DFT results

RhPtPd4 [C2/m] by r2SCAN => minimum interatomic distance 2.653 Å
Ti3Al7 [C2/m] by r2SCAN => minimum interatomic distance 2.714 Å
NaAlSe2 [C2/m] by HSE06 => minimum interatomic distance 2.378 Å
Li2PbGeS3Se [Cm] by PBEsol => minimum interatomic distance 2.223 Å
Ti3V2N4 [C2/m] by r2SCAN => minimum interatomic distance 1.966 Å
RbInP [C2/m] by HSE06 => minimum interatomic distance 2.637 Å
Ta5Cr [C2/m] by r2SCAN => minimum interatomic distance 2.688 Å
Sc3GeTe2 [C2/c] by r2SCAN => minimum interatomic distance 2.719 Å
La2Ti2O7 [C2/m] by r2SCAN => minimum interatomic distance 1.814 Å
RuCoSi2 [P21] by PBEsol => minimum interatomic distance 2.305 Å
Li2Ba2ZrS5 [C2/m] by HSE06 => minimum interatomic distance 2.353 Å
Rb2MoO2S2 [C2/c] by HSE06 => minimum interatomic distance 1.732 Å
ZrTiMo2C4 [C2/m] by r2SCAN => minimum interatomic distance 2.107 Å
VInF3 [C2/m] by r2SCAN => minimum interatomic distance 1.919 Å
TaPd3 [P21/m] by r2SCAN => minimum interatomic distance 2.719 Å
AgAl [P21/m] by r2SCAN => minimum interatomic distance 2.668 Å
AuAsTe4 [C2/m] by r2SCAN => minimum interatomic distance 2.842 Å
Fr2Tl3I5 [C2/m] by HSE06 => minimum interatomic distance 3.438 Å
KAuS3 [C2/c] by HSE06 => minimum interatomic distance 2.079 Å
AuAsTe [C2/m] by r2SCAN => minimum interatomic distance 2.503 Å
InGa2PSb2 [Cm] by HSE06 => minimum interatomic distance 2.368 Å
Ba2ThAg2Se5 [C2/m] by HSE06 => minimum interatomic distance 2.643 Å
SrP2 [P21/c] by PBEsol => minimum interatomic distance 2.190 Å
KHfO3 [C2/c] by r2SCAN => minimum interatomic distance 1.528 Å
CoPtSi2 [P21] by r2SCAN => minimum interatomic distance 2.287 Å
AgPb2ClBr4 [C2/m] by PBEsol => minimum interatomic distance 2.762 Å
Pb4SSe3 [P21/m] by HSE06 => minimum interatomic distance 3.004 Å
La2ZnRhO6 [P21/c] by r2SCAN => minimum interatomic distance 1.984 Å
calcium pyroniobate [C2/m] by HSE06 => minimum interatomic distance 1.820 Å
BeHg5Te6 [Cm] by r2SCAN => minimum interatomic distance 2.490 Å
TaRh [P2/m] by r2SCAN => minimum interatomic distance 2.730 Å
CsRbHOCl [Cm] by r2SCAN => minimum interatomic distance 0.963 Å